InAl3O6 [R3], interstitial H | the study of a defect in DD-RSH-CAM (with r2SCAN's lattice and size correction) | DD-RSH-CAM donor ionization energy 1.27 eV | acceptor charge transition level (CTL) of the defect above EV in DD-RSH-CAM 6.02 eV | DD-RSH-CAM depth of the defect's deepest level from the nearer band edge 1.27 eV | DD-RSH-CAM defect formation energy of the +1 hydrogen interstitial at the valence band edge (relative to gaseous H2) -3.03 eV
chalcopyrite LiInTe2 [No. 122], point defect V_Te | the study of a defect in DD-RSH-CAM (with r2SCAN+rVV10's lattice and size correction) | DD-RSH-CAM donor ionization energy 1.85 eV | acceptor charge transition level (CTL) of the defect above EV in DD-RSH-CAM 2.14 eV | ΔE between deepest V_anion level and nearest band edge (DD-RSH-CAM) 0.92 eV
NH4Cd2ClF4 [No. 59], point defect V_F | the study of a defect in DD-RSH-CAM (with r2SCAN's lattice and size correction) | DD-RSH-CAM donor ionization energy 1.17 eV | acceptor charge transition level (CTL) of the defect above EV in DD-RSH-CAM 5.33 eV | DD-RSH-CAM depth of the defect's deepest level from the nearer band edge 1.17 eV
Al5As3S3 [No. 33], point defect Ge_As | the study of a defect in DD-RSH-CAM (with r2SCAN+rVV10's lattice and size correction) | DD-RSH-CAM donor ionization energy 2.49 eV | acceptor charge transition level (CTL) of the defect above EV in DD-RSH-CAM 1.10 eV | DD-RSH-CAM depth of the defect's deepest level from the nearer band edge 1.10 eV
NaGeB3 [No. 166], point defect H_i | the study of a defect in DD-RSH-CAM (with r2SCAN+rVV10's lattice and size correction) | DD-RSH-CAM donor ionization energy 1.57 eV | acceptor charge transition level (CTL) of the defect above EV in DD-RSH-CAM 2.00 eV | DD-RSH-CAM depth of the defect's deepest level from the nearer band edge 1.57 eV | DD-RSH-CAM defect formation energy of the +1 hydrogen interstitial at the valence band edge (relative to gaseous H2) 0.65 eV
Ag2CdGeS4 [No. 82], point defect V_S | the study of a defect in DD-RSH-CAM (with r2SCAN+rVV10's lattice and size correction) | DD-RSH-CAM donor ionization energy 1.72 eV | acceptor charge transition level (CTL) of the defect above EV in DD-RSH-CAM 2.24 eV | ΔE between deepest V_anion level and nearest band edge (DD-RSH-CAM) 0.88 eV
Pr3ErO6 [No. 148], point defect H_i | the study of a defect in DD-RSH-CAM (with r2SCAN's lattice and size correction) (remark: 4f levels left out) | DD-RSH-CAM donor ionization energy 2.23 eV | acceptor charge transition level (CTL) of the defect above EV in DD-RSH-CAM 4.50 eV | DD-RSH-CAM depth of the defect's deepest level from the nearer band edge 2.23 eV | DD-RSH-CAM defect formation energy of the +1 hydrogen interstitial at the valence band edge (relative to gaseous H2) -3.24 eV
BN [No. 186], point defect C_N | the study of a defect in DD-RSH-CAM (with r2SCAN+rVV10's lattice and size correction) | DD-RSH-CAM donor ionization energy 7.00 eV | acceptor charge transition level (CTL) of the defect above EV in DD-RSH-CAM 1.40 eV | DD-RSH-CAM depth of the defect's deepest level from the nearer band edge 1.40 eV
Cd2SiTe4 [I-4], Te vacancy | the study of a defect in DD-RSH-CAM (with r2SCAN+rVV10's lattice and size correction) | DD-RSH-CAM donor ionization energy 1.56 eV | acceptor charge transition level (CTL) of the defect above EV in DD-RSH-CAM 1.58 eV | ΔE between deepest V_anion level and nearest band edge (DD-RSH-CAM) 0.54 eV
2H-GaAs, point defect H_i | the study of a defect in DD-RSH-CAM (with r2SCAN's lattice and size correction) | DD-RSH-CAM donor ionization energy 0.69 eV | acceptor charge transition level (CTL) of the defect above EV in DD-RSH-CAM 0.83 eV | DD-RSH-CAM depth of the defect's deepest level from the nearer band edge 0.69 eV | DD-RSH-CAM defect formation energy of the +1 hydrogen interstitial at the valence band edge (relative to gaseous H2) 1.49 eV
wurtzite BAs [No. 186], point defect H_i | the study of a defect in DD-RSH-CAM (in r2SCAN+rVV10's lattice) | DD-RSH-CAM donor ionization energy 1.28 eV | acceptor charge transition level (CTL) of the defect above EV in DD-RSH-CAM 0.71 eV | DD-RSH-CAM depth of the defect's deepest level from the nearer band edge 0.71 eV | DD-RSH-CAM defect formation energy of the +1 hydrogen interstitial at the valence band edge (relative to gaseous H2) 2.55 eV
Li6MgSiAs4 [I-42m], As vacancy | the study of a defect in DD-RSH-CAM (with r2SCAN's lattice and size correction) | DD-RSH-CAM donor ionization energy 0.55 eV | acceptor charge transition level (CTL) of the defect above EV in DD-RSH-CAM 1.67 eV | DD-RSH-CAM depth of the defect's deepest level from the nearer band edge 0.55 eV